Compound & Space group & Case & Functional & Remark & Result \\
\hline
wurtzite ZnO & P63mc & As on Zn's site, charge +1, no free-carrier scattering, 1e20 defects/cm³ & HSE06 (partly with r2SCAN force constants) + T-matrix and Boltzmann transport & the same calculation in r2SCAN missed its lab check on dopants that give free carriers; the longest shear waves are probably too slow & mean phonon-defect scattering rate τ⁻¹ at 0.5 THz from the mass perturbation V$_M$ alone 0.00023 ns⁻¹; mean phonon-defect scattering rate τ⁻¹ at 1 THz from the mass perturbation V$_M$ alone 0.0036 ns⁻¹ \\
hydrolysis of the Si–Ge bond in the SiGe cluster model Si(GeH$_3$)F$_2$-GeH$_3$ by H2O in aqueous solution & - & 3 additional explicit water molecules, pure water, associative mechanism & ωB97M-V/SMD//B3LYP-D4 & this method missed its lab check & ΔE$_{elec}$ of the product complex vs. separated reactants -123.9 kJ mol⁻¹ \\
the reactant complex of the gas-phase oxidative addition RhCl(PF3) + H2 → RhH2Cl(PF3) & - & triplet & PBE0-D3(BJ)//ωB97X-D3(BJ) & not checked against measurements & ΔH(298 K) relative to separated reactants -16.8 kJ mol⁻¹ \\
BPSG with an atomic ratio B:P:Si = 3:2:14 (modeled as Si$_{28}$B$_6$P$_4$O$_{75}$) & - & reaction Si-O + H2O → Si-OH + H-O of one molecule with one Si-O bond, one typical bond, r = 1.64 Å, θ(Si–O–Si) = 128°, nearest neighbors of attacked Si: 4 O, of leaving O: 2 Si & r2SCAN+rVV10 & this method missed its lab check on reaction energies; the glass is a bond-switching model & ΔG$_r$ (T = 25 °C, p$_i$ = 1 bar for every gas) 0.56 eV; ΔG$_r$ (T = 400 °C, p$_i$ = 1 bar for every gas) 1.16 eV; ΔG$_r$ (T = 900 °C, p$_i$ = 1 bar for every gas) 1.91 eV \\
hydroxylated monoclinic ZrO2(-111), with 4.5 bridging OH per nm² & - & surface Zr atom (bonded to 7 O, and to O of the adsorbate; 1.9 Å below the adsorbate-free surface's top heavy atom) beside reacted H2O2 (split into HO2 (on Zr) and H (on O)), coverage 0.75 per nm² & PBEsol ΔSCF on r2SCAN+rVV10 geometries & its lab check passed, but had no case like this; its calibration, in a metal, may not carry over; other products may be lower; less sure for a transition metal in a compound & Zr 3d5/2 binding energy (referenced to the vacuum level of the adsorbate-free surface, calibrated to one measured line) 186.00 eV \\
Ir(111) with 8.8 F/nm² on the terrace & - & etch step *IrF4 + *F → IrF5(g) (the Ir is an adatom, and takes F from the terrace), surface unit cell of 1.02 nm² & transition-state theory on rev-vdW-DF2//r2SCAN+rVV10 & not checked against measurements; its electronic state is in doubt; the products lie above the transition state & log10 k$_{forward}$ (s⁻¹) from the initial state, 25 °C 1.7; log10 k$_{forward}$ (s⁻¹) from the initial state, 250 °C 6.5; log10 k$_{forward}$ (s⁻¹) from the initial state, 600 °C 9.0 \\
intermediate in the aqueous cleavage of the Ge-O bond of GeH3-OH by HF with H3O⁺ & - & 3 further explicit waters, etchant at 1 mol/L, its parts already together, associative path; at this point: adduct & ωB97M-V/SMD//B3LYP-D4 & - & WBI(Ge–O_leaving) 0.23; central Ge atomic charge (IAO) 0.84 e; IAO charge on the leaving O -0.73 e; Wiberg bond order (WBO) of the new germanium–fluorine bond 0.45 \\
LaRuSi & P4/nmm & r2SCAN structure & DFT (PBEsol) & - & specific Sharvin conductance, (001) plane 0.532 ×10¹⁵ S/m²; specific Sharvin conductance, (100) plane 0.428 ×10¹⁵ S/m²; specific Sharvin conductance, (110) plane 0.434 ×10¹⁵ S/m²; specific Sharvin conductance, (101) plane 0.492 ×10¹⁵ S/m²; specific Sharvin conductance, (111) plane 0.466 ×10¹⁵ S/m² \\
a-SiCN:H with 39 at.% H (modeled as Si$_{36}$N$_{22}$C$_{28}$H$_{54}$) & - & reaction Si-H + NH3 → Si-NH2 + H2 of one molecule with one Si-H bond, at one 1.49 Å bond picked as typical, with the attacked Si bonded to 1 H and 3 C, and the leaving H to 1 Si, at the transition state & r2SCAN+rVV10 & the glass is a bond-switching model & Bader atomic charge Q of the attacked silicon centre 2.78 e; QTAIM charge of the leaving H atom -0.57 e; Bader charge on the N atom of the molecule -1.48 e; Bader effective charge of the H atom that undergoes transfer 0.44 e \\
amorphous Ga-Zn oxide (Ga:Zn = 1:1) & - & O atom (bonded to 1 Ga and 2 Zn; 3.05 Å from the defect) at an O vacancy holding one H (charge -1; as H on metal; the missing O was bonded to 2 Ga and 2 Zn; nearest metals Ga at 1.3 Å, Zn at 1.8 Å, Zn at 2.1 Å, Zn at 3.2 Å and Zn at 3.4 Å) & r2SCAN meta-GGA & such values missed their lab check; a learned potential made the glass; metals trap two of the electrons, and in HSE06 such forms are almost never as stable as charge +1 & ¹⁷O quadrupole coupling constant (C_Q) 4.69 MHz; asymmetry η$_Q$ of the quadrupole coupling tensor 0.51 \\
oxidation of the Si-Si bond in the SiGe cluster model SiH$_2$(OH)-Si(SiH$_3$)(GeH$_3$)$_2$ by aqueous H$_2$O$_2$ & - & microsolvated by 3 additional H2O, c(etchant) = 1 mol/L, oxidation in multiple steps & LC-ωPBE-D3(BJ)/SMD//B3LYP-D4 & this method missed its lab check & Gibbs free energy barrier at 25 °C (largest rise from the reactants or any preceding minimum) 109.8 kJ mol⁻¹; log10 of the pseudo-first-order Eyring rate constant per bond in s⁻¹ at 25 °C and 1 mol/L etchant -6.4 \\
clean Ru(0001) surface & - & O atom (bonded to H and C, and to Ru of the surface) of intact adsorbed EtOH, surface coverage 0.99 nm⁻² & r2SCAN ΔSCF on r2SCAN+rVV10 geometries & - & O 1s binding energy (referenced to the Fermi level, calibrated to one measured line) 532.88 eV \\
perovskite SrSnO3 & - & (001) film at 0% biaxial strain, space group Pnma & DFT (PBEsol) & not checked against measurements & elastic strain energy relative to the stress-free state 0.0 meV per formula unit; mean in-plane stress σ$_∥$ (tension positive) 0.1 GPa \\
a-InGaZnO$_4$ & - & O atom (bonded to 1 In, 2 Ga and 1 Zn; 3.17 Å from the defect) at an O vacancy holding one H (charge -1; as H on metal; the missing O was bonded to 1 In, 1 Ga and 2 Zn; nearest metals Ga at 1.7 Å, Zn at 2.0 Å, Zn at 2.4 Å, In at 3.1 Å and Ga at 3.2 Å) & r2SCAN meta-GGA & not checked against measurements; a learned potential made the glass; it may ionize in a larger cell; metals trap two of the electrons, and in HSE06 such forms are almost never as stable as charge +1; without the cell's charged background, about 0.2 eV higher per unit of positive charge; with the core hole its sign may differ & O 1s binding energy shift without final-state effects, relative to the O average in the defect-free film 0.73 eV; initial-state O 1s core-level shift (CLS) from the same atom's binding energy in the pristine structure 0.28 eV \\
isolated system of one neutral vanadium atom and one neutral lanthanum atom & - & lowest state found, head-on (180° c.m. scattering), c.m. energies & scalar-relativistic Hartree-Fock & not checked against measurements & distance of closest approach at 3000 eV 0.439 Å \\
bare W(110) & - & reaction [C5H14NSi]* + HfCp(NMe2)3 → NMe2* + [C5H14NSi]Hf(C5H5)(NMe2)2* (HfCp(NMe2)3 = (cyclopentadienyl)tris(dimethylamido)hafnium) at a full inhibitor layer of (dimethylamino)trimethylsilane (bound by SiMe3(NMe2) → SiC5H14N* + ½ H2; 2.0 per nm²), 1.48 nm² cell, gas at 10 Pa & transition-state theory on optB88-vdW//r2SCAN+rVV10 & not checked against measurements; from a constrained structure, not a true saddle; the final products' energy is unknown; with estimated vibrations & log10(net TOF / s⁻¹) at 150 °C, without competing reactions -32.5; log10(net TOF / s⁻¹) at 250 °C, without competing reactions -27.7; log10(net TOF / s⁻¹) at 350 °C, without competing reactions -24.3 \\